DFT results

1. MnNb(PO4)2 in #11: r2SCAN+U μ0M 0.31 T
2. LiEu4(CN2)3I3 in #194: r2SCAN elastic constant C11 82.3 GPa, elastic constant C12 42.9 GPa, elastic constant C13 27.7 GPa, elastic constant C33 65.8 GPa, elastic constant C44 12.6 GPa